crystal & space group & system & theory & net unpaired spin inside the atomic Voronoi polyhedron [electrons] \\
\hline
4H-SiC & P6$_3$mc, #186 & complex formed by an oxygen atom occupying a carbon lattice site and a scandium atom occupying a silicon lattice site, 4H polytype, charge 0, spin 1/2, on the hexagonal site of C and the quasi-cubic site of Si, about C1 symmetry, nucleus: Si with 4 C at 1.87 to 1.89 Å, 2.93 Å from the atom with the most spin & r²SCAN on HSE06 geometries & 0.027 \\
monoclinic HfO$_2$ & P2$_1$/c, #14 & complex formed by a calcium atom occupying a hafnium lattice site and a nitrogen atom occupying an oxygen lattice site, charge -2, spin 1/2, on the O site with 4 Hf at a mean 2.20 Å, about C1 symmetry, nucleus: Hf with 6 O at 2.08 to 2.24 Å and 1 N at 2.19 Å, 2.19 Å from the atom with the most spin & DD-PBE0 on HSE06 geometries & -0.006 \\